Crystal & Symmetry & Case & Method & Remark & Result \\
\hline
NiCo$_3$Ti$_2$ & R$\bar{3}$m & tantalum dopant on a titanium site, 1 in every 8 substituted & HSEsol & - & DOS spin polarization near E$_F$ -19.27 %; net spin magnetic moment per cell 10.07 Bohr magnetons; maximum local spin moment 1.909 Bohr magnetons \\
Sn12GeSiO16 & P3m1 & - & DFT-HSE06 & - & theoretical max. energy gap near E$_F$ 2.584 eV; theoretical electronic gap between occupied and empty levels 2.584 eV \\
(110) ZrTl$_2$Br$_6$ surface & C2/m & 11.9 Å thin film & DFT-HSE06 & doubtful: the cells may differ in a second way, such as a distortion that only some of them made, so their differences needn't come from the stated change & ionization potential 7.47 eV \\
MgHfZrIn & Pmmm & - & DFT-PBEsol & - & theoretical bandgap 0.00 eV \\
Ca3Zn2Ga & P-3m1 & (10-10) surface, 13.3 Å film & WC & - & work function φ 2.26 eV \\
(010) Mo$_6$W$_3$Nb surface & P2$_1$/m & 8.9 Å thin film & r2SCAN+SOC & doubtful: it includes the strain energy of another functional's geometry & surface energy 3.12 J/m² \\
AuIn2 & Fm-3m & Ag substituting for In, 6.25% Ag & MVS & - & electronic DOS in a window of about ±0.4 eV centered on the Fermi energy 0.312 states/eV per atom \\
nickel arsenide sulfide & P2$_1$3 & neutral sulfur antisite on the nickel site, 24 atoms per supercell & PBEsol+DMFT & - & largest lasting magnetic moment of any d shell in the paramagnetic regime 0.131 Bohr magnetons; max. instantaneous d moment 1.052 Bohr magnetons \\